Computed values

[LDA] ClO2W in P4/mmm, under biaxial strain of +1.6% in the (001) plane, other dimensions fixed: computed energy gap = 0.0 eV
[LDA] Ag3O4V in C2/c: average electron effective mass = 1.26 mₑ
[PBEsol] Pb2ZrHfO6 in Pmm2, +2% biaxial strain in the (001) plane: average electron effective mass = 0.33 mₑ
[mBJ] CdMgO4Zn2 in Pm: hole effective mass m_h* harmonically averaged over directions = 1.230 mₑ